- 4H-CSi (P6₃mc), Mo substituting for Si, 4H structure, defect on Si_k with net charge +1 and 1 unpaired electron, carrier scattering not included, mean over crystal directions: PBEsol (partly with r2SCAN force constants) + T-matrix and Boltzmann transport (remark: the same calculation in r2SCAN missed its lab check on dopants that give free carriers; the defect's scattering is probably a little low; leaves out scattering by the defect's spin or reorientation; rough, as it's largely extrapolated to long waves; rough, as its electronic state depends on the k-points; the force constants are rough; sensitive to a small gap between the defect's levels) kL (300 K, defect conc. 1e21 cm⁻³) 53.6 W/mK